| compound | symmetry | theory | V/N [Å3/atom] |
|---|---|---|---|
| PbSc2ZrO6 | R32 | MACE-MPA-0 (machine-learned potential) | 13.2 |